Simulation summary

Calculations on the initial uptake of HfCl4 after the inhibitor 3-hexyne (100 Pa; a layer with a one-molecule gap in each cell wherever it stays) on bare (001) face of TiSi2 in the C54 structure versus a-SiO2 with an areal OH density of 4.1 nm⁻² (gas-phase precursor at a pressure of 10 Pa) with transition-state theory on rev-vdW-DF2//r2SCAN+rVV10 (no better than guessing on published processes) (remark: this method missed its lab check on sticking probabilities; first steps on ideal surfaces, not a film's selectivity; one patch of a glass that a learned potential made; the slab has a lower form; this approach missed its lab check on selectivity; uptake on TiSi2(001) may be too high) yield a base-10 logarithm of the TiSi2(001)-to-SiO2 uptake rate ratio at 150 °C of 0.1, a base-10 logarithm of the TiSi2(001)-to-SiO2 uptake rate ratio at 250 °C of 0.4 and a base-10 logarithm of the TiSi2(001)-to-SiO2 uptake rate ratio at 350 °C of 1.0.